Calculated properties

Al- and H-doped o-HfO2 (Pca2₁), Al on 6.25% of cation sites and H on 3.12% of anion sites, σ = 0, Hf30Al2O62H2 SQS (one configuration), homogeneous P reversal through Pbcm, O anions traversing the metal planes by PBEsol (remark: the same calculation in r2SCAN+rVV10 missed its lab check; real films switch at far lower fields) → intrinsic coercive field from the path's steepest slope (forward) 18.0 MV/cm, intrinsic coercive field from the path's steepest slope (backward) 15.1 MV/cm
Al3Ir [P63/mmc], free-standing 1.2 nm thick (10-10) film, 10 atomic layers, both faces Al-terminated, 300 K, current along [0001] by RPBE on rescaled r²SCAN geometries (remark: not checked against measurements; partly reconstructed from the ideal cut) → ballistic conductance per width 2.68 G₀/nm, ballistic conductance per cross-sectional area 0.171 ×10¹⁵ S/m², ratio to the bulk's ballistic conductance per area 0.454, ratio to the bulk's conductivity (at the same constant relaxation time) 0.230
H-terminated Si(100)-(2×1) (one H per dimer atom), band of the skeletal bend at N bonded to two C and Mo (mixed with the skeletal bend at Mo bonded to three N and Si; Mo-N stretch of N bonded to two C and Mo; one mode per cell) at the reacting site after the step Si-H* + Mo(NtBu)2(NMe2)2 → Si-Mo(NtBu)2(NMe2)* + HNMe2, 1.2 nm² surface cell by PBEsol (remark: the product may have lower forms; less sure, as it couples to atoms that were held) → harmonic wavenumber 315 cm-1
amorphous indium gallium zinc oxide with an atomic ratio of In:Ga:Zn = 2:1:2, O atom (bonded to 1 In, 2 Ga and 1 Zn; 2.65 Å from the defect) at an O vacancy holding one H (charge +1; as H on metal; the missing O was bonded to 2 In and 1 Zn; nearest metals In at 2.1 Å, Zn at 2.5 Å, Zn at 2.6 Å, In at 2.7 Å and Zn at 3.2 Å) by r2SCAN (remark: not checked against measurements; a learned potential made the glass; without the cell's charged background, about 0.2 eV higher per unit of positive charge; with the core hole its sign may differ) → initial-state O 1s binding-energy shift (relative to its element's mean in the defect-free film) 0.69 eV, initial-state O 1s binding-energy shift (relative to the same atom without the defect) 0.14 eV
HfZrO4 [#7], Y–vacancy defect pair (YZr–VO), polar orthorhombic phase, Hf and Zr in alternate (001) planes, charge +2, spin 1/2, on the O site with 1 Hf and 2 Zr at a mean 2.11 Å, about C1 symmetry, nucleus: Y with 7 O at 2.18 to 2.79 Å, part of the defect, 2.35 Å from the atom with the most spin by HSE06 (remark: the isotropic part lacks core polarization) → principal ⁸⁹Y hyperfine value (smallest in size) -0.46 MHz, principal ⁸⁹Y hyperfine value (middle in size) 1.50 MHz, principal ⁸⁹Y hyperfine value (largest in size) 1.52 MHz
wurtzite AlN [#186], native N interstitial (N_i), total spin moment of 1 μB in the +2 charge state and 2 μB in the +1 charge state by HSE06 (remark: such values missed their lab check) → relaxation energy (charge +2, from the geometry of charge +1) 0.99 eV, Huang Rhys factor (charge +2, from the geometry of charge +1) 26, effective phonon energy (charge +2, along the +2/+1 configuration coordinate) 32 meV, relaxation energy (charge +1, from the geometry of charge +2) 1.58 eV, Huang Rhys factor (charge +1, from the geometry of charge +2) 25, effective phonon energy (charge +1, along the +2/+1 configuration coordinate) 59 meV
β-phase Si3N4 (0001) surface with areal densities of 6.0 NH2/nm² and 6.0 NH/nm², band of the symmetric N-H stretch of NH2 bonded to Si (one mode per cell) at the reacting site after the step Ru(dmbd)(CO)3 → Ru(dmbd)(CO)2* + CO (dmbd = 2,3-dimethylbutadiene), 1.5 nm² surface cell by r²SCAN+rVV10 (remark: not checked against measurements; the product may have lower forms) → infrared intensity (per cell, field normal to the surface) 0.6 km/mol
β-Ga2O3, Cl–Fe defect pair (ClO–FeGa), charge +1, spin 5/2, on the O site with 3 Ga at a mean 1.91 Å and the Ga site with 6 O at a mean 2.00 Å, about C1 symmetry, nucleus: O with 3 Ga at 1.88 to 2.04 Å and 1 Fe at 2.13 Å, 2.13 Å from the atom with the most spin by HSE06 → net p spin on the atom (in its PAW sphere) 0.058 electrons
amorphous indium gallium zinc oxide with an atomic ratio of In:Ga:Zn = 2:3:1, Ga atom (neighbours O at 1.82, 1.83, 1.83 and 1.89 Å; nearest metal Ga at 3.31 Å; 2.41 Å from the defect) at interstitial H (charge +1; as a hydroxyl; nearest metals Ga at 2.4 Å, Ga at 2.5 Å, Ga at 3.2 Å, Ga at 3.2 Å and In at 3.5 Å) by LAK ΔSCF on r²SCAN geometries (remark: not checked against measurements; a learned potential made the glass; includes a lasting rearrangement of the glass; without the cell's charged background, about 0.2 eV higher per unit of positive charge) → core-level Ga 2p binding-energy shift (relative to its element's mean in the defect-free film) 0.06 eV
reaction Ni(Cp)* → Ni* + (Cp)* on Ni/Si-terminated NiSi(111) precovered with 10.4 O per nm², supercell area of 1.16 nm² by r²SCAN+rVV10//rev-vdW-DF2 (remark: the same calculation in rev-vdW-DF2 missed its lab check on clean surfaces' barriers; the layer has a lower arrangement that the search missed; the saddle has no imaginary mode on a rigid slab; the surface itself rearranges; counts from the reactant's rearranged layer; the top may be too high, as its layer is in a higher form than the reactant's; the search may have missed a lower arrangement of the layer; may include a further rebuilding of the surface) → energy of the transition state less that on the clean surface, both relative to the gas 0.28 eV
BaF2(111), reaction Ba* + 2 F* + HCOOH(g) → Ba vacancy + BaF(HCOO)(g) + HF(g) at a top Ba atom (originally bonded to 7 F), 1.48 nm² supercell by r²SCAN+rVV10 (remark: this method missed its lab check on which materials etch) → overall reaction energy per atom removed 5.72 eV
pristine Ru(0001), band of the bend of CH bonded to two C, Pt and Ru (mixed with the twist of CH2 bonded to C and Ru; the 3rd highest in wavenumber of 8 such; one mode per cell) at the reacting site after the step Pt(MeCp)Me3 → C9H15Pt* + H* (Pt(MeCp)Me3 dissociates at a C-H bond of the ring's methyl), 1.0 nm² surface cell by r²SCAN+rVV10 (remark: such values missed their lab check in r2SCAN+rVV10; the product may have lower forms) → harmonic wavenumber 1216 cm-1, harmonic wavenumber with D in place of H 967 cm-1
gas-phase ligand exchange Pt(CH3)3Cp + Si2H6 → PtH(CH3)2Cp + CH3SiH2SiH3 by r²SCAN-D4 on a saddle from the learned potential OrbMol-v2 (remark: not checked against measurements; DFT didn't confirm this saddle) → transition-state electronic energy relative to the separated reactants (singlet path) 137.1 kJ/mol
the reaction Ir(EtCp)(chd)* → Ir(cyclo[CH2CHCHCHCHCH])(EtCp)* + H* on Ir(211) precovered with 1.6 (EtCp) per nm², 1.82 nm² cell, chd: 1,3-cyclohexadiene by rev-vdW-DF2 (remark: this method missed its lab check on clean surfaces' barriers) → energy of the transition state relative to the gas-phase reactant -2.72 eV
rutile SnO2 [P42/mnm], Zn on Sn's site, charge +1, spin 3/2, about Cs symmetry, nucleus: O with 2 Sn at 2.15 to 2.16 Å and 1 Zn at 2.36 Å, with the most spin, mean of 2 alike by r²SCAN on HSE06 geometries (remark: a lower, rearranged state exists; in a test radical the isotropic part was over 25% off the all-electron value) → isotropic ¹⁷O hyperfine coupling a -32.9 MHz, axial ¹⁷O hyperfine coupling b (A∥ = a + 2b) -41.7 MHz
the gas-phase oxidative addition NbHCp2 + NH3 → NbH2(NH2)Cp2 by ωB97M-V//ωB97X-D3(BJ) (remark: this method missed its lab check on activation energies) → activation enthalpy at 298 K (from separated reactants, singlet path) 57.4 kJ/mol
amorphous InGaZnO4 of low density (4.75 g/cm³), In atom (bonded to 5 O; 3.82 Å from the defect) at an O vacancy holding two H (charge 0; as two H on metals; the missing O was bonded to 1 In and 3 Zn; nearest metals Zn at 1.8 Å, In at 1.9 Å, Zn at 2.0 Å, Zn at 3.2 Å and Zn at 3.2 Å) by r2SCAN (remark: not checked against measurements; a learned potential made the glass; includes a lasting rearrangement of the glass; with the core hole its sign may differ) → initial-state In 1s binding-energy shift (relative to its element's mean in the defect-free film) 0.27 eV, initial-state In 1s binding-energy shift (relative to the same atom without the defect) 0.11 eV
rhombohedral LaAlO3, N–H defect pair (N_O–H_i), charge 0, C1 symmetry, atom: the defect's N, with 1 H, 2 Al and 2 La as neighbours by r2SCAN → single-atom (Einstein) wavenumber (stiffest axis, with all other atoms held) 989 cm-1, single-atom (Einstein) wavenumber (middle axis, with all other atoms held) 637 cm-1, single-atom (Einstein) wavenumber (softest axis, with all other atoms held) 436 cm-1
Al2La (amorphous), prepared by the melt-quenching technique by LDA on PBEsol geometries (remark: a learned potential made the glass) → density of states at the Fermi level 0.66 states/(eV atom), energy above the Fd-3m crystal 0.234 eV/atom
a regular Si-O bond near the interface of amorphous SiO2 on β-Ga2O3(-201), 1.7 Å into the amorphous SiO2 from interface 1, total charge 0, reaction: Si-O + HF → Si-F + H-O by r2SCAN (remark: one path at one site in one model; the bonds that change differ from those named; an end point may not be fully relaxed; the top is that of the reactants' approach, before the bond breaks; not checked against measurements) → energy of the transition state relative to the neutral site alone and HF in the gas 0.72 eV
RhSi [#62], Ar bound to the Si vacancy by RPBE on rescaled r²SCAN geometries (remark: not checked against measurements; the small cell strains the interstitial, raising its energy) → log10 of the vacancies per host atom needed to trap half of the Ar (100 °C) -58.9, log10 of the vacancies per host atom needed to trap half of the Ar (400 °C) -32.8, log10 of the vacancies per host atom needed to trap half of the Ar (800 °C) -20.7
one H sitting in an O vacancy of amorphous In-Ge oxide having In:Ge = 5:1, EF at the CBM, chemical potentials referenced to ½O2 and ½H2 by r2SCAN (remark: a learned potential made the glass; not checked against measurements) → standard deviation over sites of the formation energy (charge +1) 0.22 eV
amorphous Ga-Zn oxide (Ga:Zn = 1:1), O atom (bonded to 1 Ga and 2 Zn; 1.56 Å from the defect) at interstitial H (charge -1; as a hydroxyl; nearest metals Zn at 2.4 Å, Zn at 2.5 Å, Ga at 2.6 Å, Zn at 2.7 Å and Ga at 2.9 Å) by HSE06 on r²SCAN geometries (remark: such values missed their lab check; a learned potential made the glass; metals trap two of the electrons) → quadrupole coupling C_Q of ¹⁷O -3.03 MHz
a-InGaO (In:Ga = 2:1), In atom (bonded to 6 O and 1 H; to 7 O without the defect; 2.31 Å from the defect) at an O vacancy with one H 4.1 Å away (charge -1; as H on metal; the missing O was bonded to 1 In and 2 Ga; the metals nearest to the vacant site are In at 1.6 Å, In at 1.6 Å, In at 2.9 Å, In at 3.2 Å and Ga at 3.5 Å) by r2SCAN (remark: such values missed their lab check, which had only other elements; a learned potential made the glass; metals trap two of the electrons, and in HSE06 such forms are almost never as stable as charge +1) → quadrupole coupling C_Q of ¹¹⁵In 195 MHz, field-gradient asymmetry η 0.24